First-principles data

According to optB88-vdW//rev-vdW-DF2, the reaction SiHCl3* → SiCl3* + H* on Ru/Si-terminated CsCl-type RuSi(110) precovered with 12.3 O per nm² (0.97 nm² cell) (remark: the same calculation in rev-vdW-DF2 missed its lab check on clean surfaces' barriers; the surface itself rearranges; the layer rearranges into a lower form than its reference; the layer has a lower arrangement that the search missed; the barrier may be too high, as the path starts above the reactants' lowest state; counts from the reactant's rearranged layer; the top may be too high, as its layer is in a higher form than the reactant's; the search may have missed a lower arrangement of the layer; may include a further rebuilding of the surface) has an activation barrier from the adsorbed reactant of 1.91 eV.

At the r2SCAN+rVV10 level, the reaction As(CH3)3(g) → As(CH3)2* + CH3* (dissociative adsorption; As(CH3)2 goes to the As atom and CH3 to the Al atom) at two bonded surface atoms (bare Al and bare As) on AlAs(110) (clean surface) (1.36 nm² supercell) shows a As-As distance at the transition state (a bond that the reaction forms) of 3.27 Å, a C-Al distance at the transition state (a bond that the reaction forms) of 2.05 Å and a As-C distance at the transition state (a bond that the reaction breaks) of 2.84 Å.

At the HSE06 (relaxed in HSE06) + transition-state theory with r2SCAN prefactors level, an O vacancy in amorphous In-Ga-Zn oxide (In:Ga:Zn = 2:1:2) (161-atom sample no. 6) (remark: a learned potential made the glass; not checked against measurements; corrected for the glass's own relaxation) shows a log10 of the defect's diffusivity in cm²/s (charge +2, at 300 °C) of -16.5.

According to r2SCAN+rVV10, bare ZrN(100) with adsorbed ethanol (intact molecule, surface coverage 0.73 nm^-2) has a net Bader charge on the adsorbate of -0.07 e and a work function change on adsorption of -0.22 eV.

According to harmonic transition-state theory on optB88-vdW//rev-vdW-DF2, the reaction Ni(dmap)* → Ni* + dmap* on Al-terminated NiAl(100) (dmap: 1-dimethylamino-2-propoxide) (remark: the same calculation in rev-vdW-DF2 missed its lab check on barriers) has a log10 of the forward rate constant in s⁻¹ (200 °C) of 6.9, a log10 of the forward rate constant in s⁻¹ (300 °C) of 8.1, a log10 of the forward rate constant in s⁻¹ (400 °C) of 8.8 and a log10 of the backward rate constant in s⁻¹ (300 °C, per site at unit coverages) of 9.3.

At the rev-vdW-DF2 level, the surface reaction Ru(acac)2(CO)2* -> Ru(acac)(CO)2* + acac* on the (0001) surface of Ru precovered with 5.0 CH3 per nm² (1.59 nm² cell, acac: acetylacetonate) (remark: this method missed its lab check on clean surfaces' barriers) shows an activation barrier from the adsorbed reactant of 1.43 eV.

At the DFT-PBEsol level, the band of the Hf-Cl stretch of Cl bonded to Hf (the lower in wavenumber of 2 such; one mode per cell) at the reacting site after the step N-H* + HfCl4 → N-HfCl3* + HCl on β-Si3N4(10-10) surface terminated with 4.5 NH2 and 4.5 NH per nm² (cell area 1.3 nm²) (remark: not checked against measurements; the product may have lower forms; less sure, as it couples to atoms that were held) shows an infrared intensity (per cell, field normal to the surface) of 0.9 km/mol.

At the DFT (r2SCAN) level, cubic GaSb in F-43m, no. 216 (under negative hydrostatic pressure) shows a triaxial modulus 3B (three times the bulk modulus) of 159 GPa.